Calculated properties

(110) HfTiCu surface (P4/mmm, #123), film thickness 8.6 Å by PBEsol -> E_surf 2.12 J/m2
Hg2SeTe (I-42d), (110) surface, 6.7 Å film by r2SCAN -> E_surf 0.19 J/m2
(010) RbNbS3 surface (Cmc21, #36), film thickness 6.1 Å by SevenNet-0 (machine-learned potential) -> E_surf 0.08 J/m2
(001) LiRuO3 surface (Pnma, #62), film thickness 10.0 Å by PBEsol -> E_surf 1.08 J/m2
(101) CaLaCo4Ge4 surface (P4/mmm, #123), film thickness 7.4 Å by HSE06 (remark: doubtful: it includes the strain energy of another functional's geometry) -> E_surf 1.60 J/m2
(110) TaMn4Al3 surface (P4/mmm, #123), film thickness 8.5 Å by HISS (remark: doubtful: it includes the strain energy of another functional's geometry) -> E_surf 1.57 J/m2
(101) Au5Ag4Ge surface (P4/mmm, #123), film thickness 11.4 Å by MS1 (remark: doubtful: it includes the strain energy of another functional's geometry) -> E_surf 0.93 J/m2
(100) SrNi2Ga2 surface (P4/nmm, #129), film thickness 4.2 Å by HSE06 (remark: doubtful: it includes the strain energy of another functional's geometry) -> E_surf 0.83 J/m2
(001) Cu2ZrS3 surface (C2/m, #12), film thickness 12.8 Å by r2SCAN -> E_surf 0.45 J/m2
(001) CaBi2O4 surface (C2/m, #12), film thickness 18.3 Å by LDA (remark: doubtful: it includes the strain energy of another functional's geometry) -> E_surf 0.35 J/m2
(10-10) NiAl5 surface (P-3m1, #164), film thickness 9.8 Å by MS0 (remark: doubtful: it includes the strain energy of another functional's geometry) -> E_surf 1.06 J/m2
CuAlSe2 (copper aluminum selenide) (R3m, #160), (11-20) slab, film thickness 7.9 Å by r2SCAN+rVV10 -> E_surf 0.41 J/m2
(101) Ba3Y2O6 surface (I4/mmm, #139), film thickness 4.3 Å by vdW-DF3-opt1 (remark: doubtful: it includes the strain energy of another functional's geometry) -> E_surf 0.77 J/m2
(11-20) Na6AsBi surface (P-6m2, #187), film thickness 5.2 Å by HSE06 -> E_surf 0.28 J/m2
(100) tetragonal germanium oxide surface, film thickness 4.4 Å by LDA (remark: doubtful: it includes the strain energy of another functional's geometry) -> E_surf 1.36 J/m2
(110) YZr2Zn surface (P4mm, #99), film thickness 7.0 Å by r2SCAN -> E_surf 1.30 J/m2